DFT results

crystal	symmetry	case	method	result
Ni₄PtRh₅	P3m1	-2.4% uniaxial strain along [0001]	SevenNet-0 (machine-learned potential)	strain energy 5.936 meV atom⁻¹; longitudinal stress in uniaxial tension (+) or compression (−) -5.904 GPa
Al₂CuIS₃	Cm	+3% uniaxial strain along [100]	DFT (PBEsol)	strain energy 4.511 meV atom⁻¹; longitudinal stress in uniaxial tension (+) or compression (−) 2.197 GPa
Fe₉PdPt₂	P4/mmm	-1.5% uniaxial strain along [001]	PET-OMat-S (machine-learned potential)	strain energy 0.156 meV atom⁻¹; longitudinal stress in uniaxial tension (+) or compression (−) -0.298 GPa
ordered Sr₀.₅Ca₀.₅PdAl₂Si	C2	+2.4% biaxial strain in the (100) plane	PET-OMat-S (machine-learned potential)	strain energy 9.713 meV atom⁻¹; average in-plane stress (tensile positive) 3.280 GPa